Calculated properties

We ran DFT-HSE06 on AgCuAl2Se4 in I-42m and found that its calculated E_gap is 1.76 eV.
When the NaAsS2 (110) surface in P2_1/c is calculated with DFT-r2SCAN, the surface energy γ is 0.18 J/m².
We ran DFT-r2SCAN on the point defect Al_{i} in Zr6N in P-31m and found that its single-Al insertion potential is -0.48 V, its effective volume of one added aluminum atom is 18.6 Å³ and its total magnetic moment of the cell with one extra Al atom relative to the pristine cell is 0.00 μ_B.
We ran DFT-r2SCAN on the Ta3AlC2 (10-10) surface in P6_3/mmc and found that its WF is 3.87 eV.
When spinel CdRh2O4 is calculated with DFT-PBEsol, the ΔEf is -0.88 eV per atom.
When the Pr5Eu (010) surface in Cmmm is calculated with DFT-r2SCAN (remark: on the Pr side of (010), next to Pr), the activation barrier Ea for H2(ads) dissociation calculated with the r2SCAN functional is 0.04 eV, the E_ads(dissociated H2, adjacent fragments, r2SCAN) is -1.38 eV and the r2SCAN transition-state energy for H2 dissociation is -0.26 eV.
We ran DFT-r2SCAN on Ti5C4N in R-3m and found that its net spin moment is 0.00 Bohr magnetons per atom.
We ran DFT-r2SCAN on GdIr3B2 in P6/mmm and found that its B0 is 262 GPa.
We ran DFT-r2SCAN on the K8Ag8Bi7RhCl40 (1-10) surface in P-1 (remark: perhaps lowered by a distortion) and found that its surface energy γ is 0.19 J/m².
We ran DFT-r2SCAN on Y2Co3Al in R-3m and found that its ΔEf is -0.21 eV per atom.
When La3GaO6 in Cmc2_1 is calculated with r2SCAN, of the electrons alone, at long wavelengths, the birefringence magnitude is 0.024 and the refractive index (RI) is 2.007.
We ran DFT-HSE06 on Sr3Ta2O8 in C2/c and found that its calculated minimum direct band gap is 5.67 eV, its calculated Eg (with SOC) is 5.66 eV, its D_calc is 6.28 g cm⁻³ and its decomposition energy (negative if stable) is 48 meV atom⁻¹.